Formula & System & Theory & Result \\
\hline
third transition state in the aqueous cleavage of the Si-Si bond of Si(OH)3-Si(GeH3)3 (a cluster model of SiGe) by OH⁻ & 3 further explicit waters, etchant at 1 mol/L, associative path; at this point: H transfer & ωB97M-V/SMD//B3LYP-D4 & charge of the central Si in Knizia's intrinsic atomic orbital scheme 1.89 e; q_IAO(leaving Si) -0.17 e \\
second intermediate in the aqueous cleavage of the Si-Si bond of SiH3-SiH3 (a cluster model of silicon) by OH⁻ & 1 further explicit water, etchant at 1 mol/L, associative path; at this point: with the bond broken and a new group on the center & ωB97M-V/SMD//B3LYP-D4 & charge of the central Si in Knizia's intrinsic atomic orbital scheme 1.01 e; q_IAO(leaving Si) -0.26 e; Si-O WBO (newly formed bond) 0.76 \\
first transition state in the aqueous cleavage of the Si-Si bond of Si(OH)-Si across the dimer of a nine-atom cage cut from Si(100) and capped with H (a cluster model of silicon) by F⁻ & 3 further explicit waters, etchant at 1 mol/L, associative path; at this point: Si-F forms & ωB97M-V/SMD//B3LYP-D4 & charge of the central Si in Knizia's intrinsic atomic orbital scheme 0.72 e; q_IAO(leaving Si) 0.00 e; Wiberg bond index of the forming Si–F bond 0.20 \\